DFT results

Compound, System, Method, Remark, Ligand uptake energy (negative = exothermic) [eV]
β-ZrF4(100), "reaction Zr* + DME(g) → Zr(DME)* (DME = 1,2-dimethoxyethane) at a top Zr atom (originally bonded to 6 F), 1.54 nm² cell", r²SCAN+rVV10, not checked against measurements, -1.85
β-ZrF₄(100) with one additional formula unit of ZrF₄, "reaction ZrBr* + F* + SiBr4(g) → ZrBr2* + SiFBr3(g) at the added Zr atom (originally bonded to 6 F), surface unit cell of 1.54 nm²", rev-vdW-DF2//r²SCAN+rVV10, not checked against measurements, -0.10
fluorinated monoclinic ZrO₂(1̄11) surface at a F coverage of 18.0 nm⁻², "reaction Zr(OiPr)3* + F* + iPrOH(g) → Zr(OiPr)4* + HF(g) at a top Zr atom (originally bonded to 6 F; already out on the surface, 6.4 Å from its lattice site), reconstructed surface, 1.33 nm² cell", r²SCAN+rVV10, "not checked against measurements; includes a rearrangement of the surface; the surface has many rebuilt forms, and lower ones may exist; the surface is metastable, as it has a lower form", 0.21
bare α-Al2O3(0001), "reaction AlCl3* + CH3CN(g) → AlCl3(CH3CN)* at a top Al atom (originally bonded to 3 O), 1.37 nm² cell", RPBE//r²SCAN+rVV10, not checked against measurements; a state may be metastable, 1.93
"α-AlF₃(011̄2), six-coordinated site", "reaction Al* + F* + NH3(g) → Al(NH2)* + HF(g) at a top Al atom (originally bonded to 6 F), surface unit cell of 1.92 nm²", HSE06-D3(BJ)//r²SCAN+rVV10, not checked against measurements, 0.38
GaF₃(011̄2) at its fivefold site, "reaction Ga(acnac)2* + F* + Hacnac(g) → Ga(acnac)3* + HF(g) (acnac = 4-iminopent-2-en-2-olate) at a top Ga atom (originally bonded to 5 F), surface unit cell of 2.01 nm²", RPBE//r²SCAN+rVV10, not checked against measurements; a state may be metastable, 0.42